Calculated properties

bare Ru(0001) surface, reaction [C2H5S]* + Hf(NMe2)4 → NMe2* + [C2H5S]Hf(NMe2)3 (Hf(NMe2)4 = tetrakis(dimethylamido)hafnium) at a full inhibitor layer of diethyl disulfide (bound by Et2S2 → 2 C2H5S*; 2.5 per nm²), 1.57 nm² cell, gas at 10 Pa; transition-state theory on optB88-vdW//r2SCAN+rVV10 (remark: not checked against measurements; from a constrained structure, not a true saddle; with estimated vibrations); log k (base 10, k in s⁻¹) for the surface reaction from the adsorbed state at 250 °C: -8.1
TiN (100), bare, reaction [C8H17O3P]H* + Ru(EtCp)2 → [C8H17O3P]Ru(EtCp)* + EtCpH (Ru(EtCp)2 = bis(ethylcyclopentadienyl)ruthenium) at a full inhibitor layer of octylphosphonic acid (bound by OctPO3H2 → PC8H18O3* + ½ H2; 5.0 per nm²), less one molecule per cell,, 1.78 nm² cell, gas at 10 Pa; transition-state theory on optB88-vdW//r2SCAN+rVV10 (remark: not checked against measurements; a lower path may exist; from a constrained structure, not a true saddle; its electronic state is in doubt; with estimated vibrations); log k (base 10, k in s⁻¹) for the surface reaction from the adsorbed state at 250 °C: -57.5
amorphous HfO2 with 6.7 OH per nm², reaction [C3H4F3S]* + Hf(NMe2)4 → NMe2* + [C3H4F3S]Hf(NMe2)3 (Hf(NMe2)4 = tetrakis(dimethylamido)hafnium) at a full inhibitor layer of CF3C2H4SH (bound by CF3C2H4SH + OH* → C3H4SF3* + H2O; 3.3 per nm²), 1.19 nm² cell, gas at 10 Pa; transition-state theory on rev-vdW-DF2//r2SCAN+rVV10 (remark: not checked against measurements; from a constrained structure, not a true saddle; one patch of a glass that a learned potential made; with estimated vibrations); log k (base 10, k in s⁻¹) for the surface reaction from the adsorbed state at 250 °C: -11.3
non-crystalline SiO₂ with 4.1 surface OH groups per square nanometer, reaction O-[C3H9Si]* + AlH3(NMe3) → O-AlH2(NMe3)* + [C3H9Si]H (AlH3(NMe3) = trihydrido(trimethylamine)aluminium) at a full inhibitor layer of (dimethylamino)trimethylsilane (bound by SiMe3(NMe2) + H* → SiC3H9* + C2H7N; 2.8 per nm²), 1.45 nm² cell, gas at 10 Pa; transition-state theory on optB88-vdW//r2SCAN+rVV10 (remark: not checked against measurements; one patch of a glass that a learned potential made; the slab has a lower form; with estimated vibrations); log k (base 10, k in s⁻¹) for the surface reaction from the adsorbed state at 250 °C: 0.9
bare Cu(111) surface, reaction Si2Cl6 → Si2Cl5* + Cl* at a full inhibitor layer of aniline (bound by aniline → C6H6N* + ½ H2; 5.4 per nm²), 1.48 nm² cell, gas at 10 Pa; transition-state theory on optB88-vdW//r2SCAN+rVV10 (remark: not checked against measurements; a surface atom is drawn up, over an unknown barrier; from a constrained structure, not a true saddle; its electronic state is in doubt; with estimated vibrations); log k (base 10, k in s⁻¹) for the surface reaction from the adsorbed state at 400 °C: -15.2
bare W(110) surface, reaction [C5H14NSi]* + ZrCp(NMe2)3 → NMe2* + [C5H14NSi]Zr(C5H5)(NMe2)2* (ZrCp(NMe2)3 = (cyclopentadienyl)tris(dimethylamido)zirconium) at a full inhibitor layer of (dimethylamino)trimethylsilane (bound by SiMe3(NMe2) → SiC5H14N* + ½ H2; 2.0 per nm²), 1.48 nm² cell, gas at 10 Pa; transition-state theory on rev-vdW-DF2//r2SCAN+rVV10 (remark: not checked against measurements; from a constrained structure, not a true saddle; with estimated vibrations); log k (base 10, k in s⁻¹) for the surface reaction from the adsorbed state at 250 °C: -21.3
Si(110):H with one Si–H bond per top-layer atom, reaction MoCl5 → MoCl5* (in which the surface's Si-Si bond parts), 1.25 nm² cell, gas at 10 Pa; transition-state theory on optB88-vdW//r2SCAN+rVV10 (remark: r2SCAN+rVV10 missed its lab check on sticking probabilities; with estimated vibrations); log k (base 10, k in s⁻¹) for the surface reaction from the adsorbed state at 250 °C: 5.4
amorphous MoO3 with 4.1 OH per nm² (a model of molybdenum's native oxide), carrying the product of Ru(dmbd)(CO)3 → Ru(dmbd)(CO)2* + CO, reaction Ru(dmbd)(CO)2* + H2 → Ru(dmbd)(CO)(H2)* + CO, 1.46 nm² cell, gas at 10 Pa; transition-state theory on rev-vdW-DF2//r2SCAN+rVV10 (remark: not checked against measurements; from a constrained structure, not a true saddle; its electronic state is in doubt; one patch of a glass that a learned potential made; the precursor's own reaction is doubtful; with estimated vibrations); log k (base 10, k in s⁻¹) for the surface reaction from the adsorbed state at 250 °C: 2.1
amorphous Si3N4 with 4.3 NH2 and 4.3 NH per nm², carrying the product of N-H* + Ru(cymene)(chd) → N-Ru(cymene)(chd·H)*, reaction Ru(cymene)(chd·H)* + H2 → RuH(cymene)(chd·H)* + H* (with that H on an atom that held the fragment), 1.16 nm² cell, gas at 10 Pa; transition-state theory on HSE06-D3(BJ)//r2SCAN+rVV10 (remark: not checked against measurements; a lower path may exist; its edge-sharing tetrahedra may be unusually reactive; one patch of a glass that a learned potential made; the reference surface relaxed to a lower form; the slab has a lower form; the surface rearranged as it relaxed; with estimated vibrations); log k (base 10, k in s⁻¹) for the surface reaction from the adsorbed state at 250 °C: 2.5
hydroxylated hexagonal La2O3(0001), with 10.0 OH per nm², reaction [C4H9S]* + Ru(tmm)(CO)3 → [C4H9S]Ru(tmm)(CO)2* + CO (Ru(tmm)(CO)3 = tricarbonyl(trimethylenemethane)ruthenium) at a full inhibitor layer of butanethiol (bound by BuSH + OH* → C4H9S* + H2O; 5.8 per nm²), 1.20 nm² cell, gas at 10 Pa; transition-state theory on rev-vdW-DF2//r2SCAN+rVV10 (remark: not checked against measurements; from a constrained structure, not a true saddle; the slab has a lower form; the surface has many forms, and lower ones may exist; with estimated vibrations); log k (base 10, k in s⁻¹) for the surface reaction from the adsorbed state at 250 °C: -48.9
bare Mo(110) surface, reaction [C6H13S]* + Mo(CO)6 → [C6H13S]Mo(CO)5* + CO at a full inhibitor layer of hexanethiol (bound by HexSH → C6H13S* + ½ H2; 5.9 per nm²), 1.54 nm² cell, gas at 10 Pa; transition-state theory on optB88-vdW//r2SCAN+rVV10 (remark: not checked against measurements; from a constrained structure, not a true saddle; the top may be a constrained point on the way into the layer; with estimated vibrations); log k (base 10, k in s⁻¹) for the surface reaction from the adsorbed state at 250 °C: -48.4
hydroxylated w-ZnO(0001) with 5.6 bridging OH nm⁻², reaction O-[C3H9Si]* + Ru(EtCp)2 → O-Ru(EtCp)* + [C3H9Si]EtCp (Ru(EtCp)2 = bis(ethylcyclopentadienyl)ruthenium) at a full inhibitor layer of (dimethylamino)trimethylsilane (bound by SiMe3(NMe2) + H* → SiC3H9* + C2H7N; 2.8 per nm²), 1.44 nm² cell, gas at 10 Pa; transition-state theory on HSE06-D3(BJ)//r2SCAN+rVV10 (remark: not checked against measurements; from a constrained structure, not a true saddle; the polar slab has an unscreened field; with estimated vibrations); log k (base 10, k in s⁻¹) for the surface reaction from the adsorbed state at 250 °C: -47.4
wurtzite CoO(0001) with 5.7 bridging OH per nm² (a model of cobalt's native oxide), reaction MoO2Cl2 → MoO2Cl* + Cl* at a full inhibitor layer of aniline (bound by aniline + OH* → C6H6N* + H2O; 3.6 per nm²), 1.40 nm² cell, gas at 10 Pa; transition-state theory on rev-vdW-DF2//r2SCAN+rVV10 (remark: not checked against measurements; a higher saddle may lie on the way; from a constrained structure, not a true saddle; this method nearly closes the oxide's gap; with estimated vibrations); log k (base 10, k in s⁻¹) for the surface reaction from the adsorbed state at 400 °C: 11.2
amorphous Al₂O₃ with 7.2 OH per nm² on which Ru(chd)(CO)₃ has adsorbed as Ru(chd)(CO)₂* with release of CO, reaction Ru(chd)(CO)2* + H2 → RuH(CO)2(chd·H)* (and then RuC8H10O2 leaves to the gas), 1.11 nm² cell, gas at 10 Pa; transition-state theory on ωB97M-V//r2SCAN+rVV10 (remark: not checked against measurements; one patch of a glass that a learned potential made; the saddle covers only part of the step; the saddle may be that of another motion; the slab has a lower form; with estimated vibrations); log k (base 10, k in s⁻¹) for the surface reaction from the adsorbed state at 250 °C: 4.3
bare (010) surface plane of NiSi (Pnma indexing, shortest cell edge along b), reaction MoO2Cl2 → MoOCl2* + O* at a full inhibitor layer of butanethiol (bound by BuSH → C4H9S* + H*; 4.4 per nm²), less one molecule per cell,, 1.13 nm² cell, gas at 10 Pa; transition-state theory on rev-vdW-DF2//r2SCAN+rVV10 (remark: not checked against measurements; from a constrained structure, not a true saddle; the rate leaves out the wait in a deeper state, so may be far too fast; the reference layer relaxed to a lower form; the slab has a lower form; the top may be a constrained point on the way into the layer; with estimated vibrations); log k (base 10, k in s⁻¹) for the surface reaction from the adsorbed state at 400 °C: 8.7